Simulation summary

Q: What does r2SCAN+rVV10 give for the (100) face of monoclinic Bi2Ir (#14)?
A: The work function Φ is 4.49 eV.

Task: estimate the r²SCAN result for the (121) face of tetragonal Mn4BaO8 (#87).
Answer: work function Φ 4.24 eV

Task: estimate the r²SCAN result for the (110) face of cubic SnCu4Sc (#216).
Answer: work function Φ 4.24 eV

Task: estimate the r²SCAN result for the (110) face of cubic MgGd3O (#221).
Answer: work function Φ 3.07 eV

Q: What does r2SCAN+rVV10 give for the (20-25) face of rhombohedral Al3ReY2 (#166)?
A: The work function Φ is 3.53 eV.

Q: What does r2SCAN+rVV10 give for the (130) face of orthorhombic Bi3PbS6 (#36)?
A: The work function Φ is 5.58 eV.

Q: What does r²SCAN give for the (10-14) face of rhombohedral La2O (#166)?
A: The work function Φ is 2.61 eV.

Q: What does r2SCAN+rVV10 give for the (001) face of monoclinic AgCuCa3 (#11)?
A: The work function Φ is 2.84 eV.

Task: estimate the r²SCAN result for the (10-10) face of hexagonal NbYN2 (#194).
Answer: work function Φ 2.86 eV

Q: What does r²SCAN give for the (112) face of tetragonal Al4CoFe2 (#139)?
A: The work function Φ is 4.46 eV.

Q: What does r²SCAN give for the (110) face of tetragonal Cu2TiZr3 (#99)?
A: The work function Φ is 3.83 eV.

Q: What does r²SCAN give for the (010) face of orthorhombic Au4YSi2 (#65)?
A: The work function Φ is 4.32 eV.

Q: What does r²SCAN give for the (20-21) face of hexagonal Os3W (#194)?
A: The work function Φ is 5.11 eV.

Q: What does GGA-PBEsol give for the (31-1) face of monoclinic Zr5N2 (#15)?
A: The work function Φ is 3.07 eV.

Task: estimate the r²SCAN result for the (110) surface of Zr3PbC (Pm-3m).
Answer: work function Φ 3.00 eV

Task: estimate the r²SCAN result for the (103) face of tetragonal Ni7TaP2 (#139) (nonmagnetic calculation).
Answer: work function Φ 4.50 eV